{"formula": "KFeSi4O10", "sg": "P21212", "case": "element: Li", "xc": "the filling of voids (a learned potential's choice of filling)", "number of Li atoms inserted per formula unit": 1}